Simulation summary

We ran PBE+D3(BJ) on BiSbS3 [Cm] and found that its volume is 24 Å³ per atom.